Computed values

A Hf–vacancy defect pair (Hf_Al–V_N) in AlN (charge +1, spin 1/2, about Cs symmetry, nucleus: N with 4 Al at 1.88 to 1.91 Å, 3.57 Å from the atom with the most spin, mean of 2 alike) was studied in hybrid DFT (HSE06), where its atomic p spin population ρp (PAW sphere) equals 0.008 electrons. A F–Si defect pair (F_O–Si_Zr) in monoclinic ZrO2 [P2_1/c, #14] (charge 0, spin 1/2, on the O site with 4 Zr at a mean 2.21 Å, about C1 symmetry, nucleus: O with 3 Zr at 2.07 to 2.15 Å, 2.85 Å from the atom with the most spin) was studied in hybrid DFT (HSE06) (remark: this charge is never the stable one), where its atomic p spin population ρp (PAW sphere) equals 0.011 electrons. Within hybrid DFT (HSE06), F on O's site next to interstitial H in theta-Al2O3 [C2/m] (charge +1, spin 1/2, on the O site with 3 Al at a mean 1.83 Å, about C1 symmetry, nucleus: O with 1 H at 1.44 Å and 3 Al at 1.79 to 1.94 Å, 1.44 Å from the atom with the most spin) (remark: this charge is never the stable one) is found to have an atomic p spin population ρp (PAW sphere) of 0.177 electrons. C on O's site next to La on Hf's site in monoclinic HfO2 [P21/c] (charge +2, spin 1/2, on the O site with 3 Hf at a mean 2.08 Å, about C1 symmetry, nucleus: O with 1 C at 1.40 Å and 3 Hf at 2.22 to 2.39 Å, 1.4 Å from the atom with the most spin) was studied in hybrid DFT (HSE06), where its atomic p spin population ρp (PAW sphere) equals 0.072 electrons.